| Compound | Case | Functional | Remark | Initial-state contribution to the O 1s binding energy shift from the average over O atoms in the defect-free film [eV] | Initial-state O 1s core-level binding energy shift relative to the same atom in the defect-free structure [eV] |
|---|---|---|---|---|---|
| InGaZnO4 (amorphous) | O atom (bonded to 1 In, 2 Ga and 1 Zn; 3.61 Å from the defect) at interstitial H (charge -1; as H on metal; nearest metals Zn at 1.7 Å, Ga at 1.7 Å, Ga at 3.1 Å, In at 3.4 Å and In at 3.4 Å) | DFT-r2SCAN | not checked against measurements; a learned potential made the glass; usually not the lowest form at this charge; includes a lasting rearrangement of the glass; without the cell's charged background, about 0.2 eV higher per unit of positive charge; with the core hole its sign may differ | 0.52 | -0.48 |